Compound & Space group & Method & Remark & Energy relative to the Ima2 ordering [meV atom⁻¹] \\
\hline
FePbGe & #132 & MS-PBEl & doubtful: it includes the strain energy of another functional's geometry & -5.620 \\